- WTe2 (tungsten(IV) telluride), Br-on-Te substitution (site 1 of 2) in a sheet, 12.5% Br: PBE density of states N(E) averaged over approximately EF ± 0.4 eV 0.215 states/eV per atom
- ordered VS1.5Se0.5 (space group P3m1), Br-on-S substitution (site 3 of 3), 1 in 12: r2SCAN+rVV10 density of states N(E) averaged over approximately EF ± 0.4 eV 0.255 states/eV per atom, near-EF spin polarization -34.31 %, net magnetic moment of the simulation cell (spin only) 6.507 μ_B, highest spin magnetic moment among all atomic sites 0.999 μ_B
- Zr2Nb3SiCN3 (space group Cm), neutral vacancy on the Nb sublattice (6-fold site), 30-atom cell: PBEsol density of states N(E) averaged over approximately EF ± 0.4 eV 0.382 states/eV per atom
- IrPtSi2 (space group P21/m), neutral Pt-on-Ir antisite, 32-atom cell: PW91 density of states N(E) averaged over approximately EF ± 0.4 eV 0.172 states/eV per atom
- KPb2 (space group Fd-3m), neutral Pb vacancy, 24-atom cell: SCAN density of states N(E) averaged over approximately EF ± 0.4 eV 0.395 states/eV per atom
- Si2CGe (space group P-4m2), neutral Ge self-interstitial, 32-atom cell: PBE density of states N(E) averaged over approximately EF ± 0.4 eV 0.186 states/eV per atom
- MnFe2Co4Ni5 (space group Pmmm), Cu-on-Co substitution (next to 4 Fe and 8 Ni), 25% Cu: r2SCAN density of states N(E) averaged over approximately EF ± 0.4 eV 0.667 states/eV per atom, near-EF spin polarization -51.39 %, net magnetic moment of the simulation cell (spin only) 17.8 μ_B, highest spin magnetic moment among all atomic sites 3.263 μ_B
- PdNi3Si4 (space group Pm): PBEsol density of states N(E) averaged over approximately EF ± 0.4 eV 0.298 states/eV per atom
- Pb2Cd2SeS3 (space group I4/mmm): PBE density of states N(E) averaged over approximately EF ± 0.4 eV 0.140 states/eV per atom
- ordered Ta0.2Nb0.8N (space group P-6m2): rev-vdW-DF2 density of states N(E) averaged over approximately EF ± 0.4 eV 0.149 states/eV per atom
- Co3NiSi8 (space group Pm-3m), In substituting for Si, 1 in 16: revPBE density of states N(E) averaged over approximately EF ± 0.4 eV 0.318 states/eV per atom
- TaWN2 (space group Pmc21), C-on-N substitution (next to 4 Ta and 2 W), 12.5% C: PBE density of states N(E) averaged over approximately EF ± 0.4 eV 0.333 states/eV per atom